Crystal  Symmetry  System  Functional  Remark  Result
Ca2N  R-3m  (11-20) surface, 5.4 Å film  PBE+D3(BJ)  -  theoretical E_g 0.0 eV
C3 Si5  R3m, #160  (11-20) surface, film 7.9 angstroms in thickness  WC  doubtful: it includes the strain energy of another functional's geometry  surface energy per unit area 1.7 J/m^2
B1 Sc3 Tl1  Pm-3m, #221  -  DFT-PBEsol  doubtful  density of states N(E) averaged over approximately E_F ± 0.4 eV 0.791 states/eV per atom
rhombohedral CrBr3  -  sheet, layer number N = 1  rev-vdW-DF2  -  nearest-neighbor distance averaged over all atoms 2.502 angstrom; vertical distance between the top and bottom atoms 2.871 angstrom; lattice constant a 6.326 angstrom
PdNiGe2  Pmn21  (010) surface, 16.7 Å film  DFT-PBE  -  work function 4.3 eV
Mo1 N2 W1  Pmm2, #25  neutral point defect Va_Mo, 32-atom cell, chemical potentials of the pure elements  DFT-PBE  doubtful: it includes the strain energy of another functional's geometry  E_f -2.0 eV
Co3Cu  Pm-3m  (111) surface, 8.2 Å film  PW91  doubtful  density of states N(E) averaged over approximately E_F ± 0.2 eV 0.996 states/eV per atom; degree of spin polarisation around E_F -64.08 %
δ-TiH2  -  neutral point defect Va_Ti, supercell size: 48 atoms  DFT-PBEsol  -  density of states N(E) averaged over approximately E_F ± 0.4 eV 0.419 states/eV per atom